Calculated properties

PBE gives Li2BiNbO6 (R-3, no. 148) (+1% biaxial strain in the (0001) plane, other dimensions held) an energy relative to the unstrained cell of 1.537 meV/atom and a mean in-plane stress, positive in tension of 2.577 GPa.
PET-OMat-S (machine-learned potential) predicts that a nanosheet of ordered WS1.5Se0.5 (+1.5% biaxial strain in its plane) has an energy relative to the unstrained cell of 6.486 meV/atom and a mean in-plane stress, positive in tension of 2.258 N/m.
MACE-MPA-0 (machine-learned potential) gives Al4NPAs2 (Cm, no. 8) (+1.5% biaxial strain in the (001) plane) an energy relative to the unstrained cell of 2.795 meV/atom and a mean in-plane stress, positive in tension of 1.572 GPa.
SevenNet-l3i5 (machine-learned potential) predicts that HfV2O6 (C222, no. 21) (-1% biaxial strain in the (100) plane) has an energy relative to the unstrained cell of 0.706 meV/atom and a mean in-plane stress, positive in tension of -0.528 GPa.
GFN1-xTB (tight binding) predicts that 2H graphite (carbon) (+3.38% shear strain between [1-100] and [11-20]) has an energy relative to the unstrained cell of 12.67 meV/atom and a shear stress of 14.05 GPa.
GFN1-xTB (tight binding) gives ordered Sn0.125Si0.375Ge0.5 (Cm, no. 8) (+1.6% biaxial strain in the (001) plane, other dimensions held) an energy relative to the unstrained cell of 6.399 meV/atom and a mean in-plane stress, positive in tension of 2.545 GPa.
PET-OMAD-S (machine-learned potential) gives ordered AlP0.5Sb0.5 (R3m, no. 160) (-1.5% biaxial strain in the (10-10) plane) an energy relative to the unstrained cell of 4.062 meV/atom and a mean in-plane stress, positive in tension of -1.785 GPa.
PET-OMat-S (machine-learned potential) gives CaZrCo4Si4 (C2/m) (-0.75% uniaxial strain along [010]) an energy relative to the unstrained cell of 0.494 meV/atom and a uniaxial stress, positive in tension of -1.486 GPa.
PET-MAD-S 1.6 (machine-learned potential) predicts that Ge2Bi2Te5 (Cm) (+2.25% uniaxial strain along [100], other dimensions held) has an energy relative to the unstrained cell of 2.714 meV/atom and a uniaxial stress, positive in tension of 1.119 GPa.
PBE predicts that SbIn2Bi3 (P-6m2, no. 187) (+3% biaxial strain in the (10-10) plane) (remark: doubtful) has an energy relative to the unstrained cell of 6.168 meV/atom.
PBEsol gives Cd2HgS3 (Imm2) (-2.25% biaxial strain in the (001) plane) an energy relative to the unstrained cell of 3.819 meV/atom and a mean in-plane stress, positive in tension of -1.104 GPa.
PBE predicts that K4SnS4 (P-43m) (+1.5% biaxial strain in the (001) plane, other dimensions held) has an energy relative to the unstrained cell of 1.424 meV/atom and a mean in-plane stress, positive in tension of 0.511 GPa.
PET-OMAD-S (machine-learned potential) gives AlIn2Ga3N6 (Cm, no. 8) (+1% uniaxial strain along [100]) an energy relative to the unstrained cell of 0.830 meV/atom and a uniaxial stress, positive in tension of 2.127 GPa.
PET-OMat-S (machine-learned potential) predicts that MgHgZn2S4 (P3m1) (+2.4% biaxial strain in the (0001) plane) has an energy relative to the unstrained cell of 8.346 meV/atom and a mean in-plane stress, positive in tension of 2.341 GPa.
CHGNet 0.3.0 (machine-learned potential) predicts that ZrBeSi (P63/mmc, no. 194) (-0.75% biaxial strain in the (10-10) plane) has an energy relative to the unstrained cell of 0.848 meV/atom and a mean in-plane stress, positive in tension of -1.264 GPa.
PBEsol gives a nanosheet of cadmium diiodide (CdI2) (-0.8% biaxial strain in its plane) an energy relative to the unstrained cell of 0.785 meV/atom and a mean in-plane stress, positive in tension of -0.296 N/m.